| crystal | system | method | remark | result |
|---|---|---|---|---|
| monoclinic hafnium oxide | Li at an interstitial site adjacent to Al replacing Hf, charge +1, spin 1/2, about C1 symmetry, nucleus: O with 3 Hf at 2.05 to 2.12 Å, 4.93 Å from the atom with the most spin | HSE06 | the sign means little, as η is near 1 | ¹⁷O nuclear quadrupole coupling e²Qq/h -0.69 MHz; ηQ 0.97 |
| α-cristobalite SiO2(101) with 4.9 single silanols per nm² | band of the bend of OH bonded to Si (the higher in wavenumber of 2 such; one mode per cell) at the reacting site after the step O-H* + SiMe3(OEt) → O-SiMe2(OEt)* + CH4, 1.6 nm² cell | rev-vdW-DF2 | such values missed their lab check in r2SCAN+rVV10; the product may have lower forms | harmonic normal-mode frequency 1058 cm^-1 |
| one Nb atom on free-standing monolayer 1H-WS2 with two neighbouring S vacancies in the upper face | - | HSE06+rVV10 on r2SCAN+rVV10 geometries | the same calculation in r2SCAN+rVV10 missed its lab check | adsorption energy at the most stable site, relative to the isolated atom (positive = bound) 5.93 eV; saddle-point energy for passing through, measured from the free-atom limit -1.68 eV; energy of the lowest-energy site referenced to the adatom on the pristine sheet -3.83 eV; energy difference between the penetration transition state and an adatom on the pristine sheet, positive if the transition state is higher 0.42 eV |
| •Ga≡N3 defect near the interface of SiO2 on polar-face GaN | 0.7 Å into the GaN from interface 1, the Ga face, (0001), of GaN against SiO2, total charge 0, reaction: Ga• + HCl → Ga-Cl + H | r2SCAN | one path at one site in one model; the released atom ends up bonded, not free; an end point may not be fully relaxed; the climb out of an intermediate well exceeds this barrier; more than one step, with one saddle converged; not checked against measurements | barrier height for the reverse reaction 0.28 eV |